Simulation summary

Ho2Pt (space group Pnma), (011) surface | r2SCAN | work function: 2.9 eV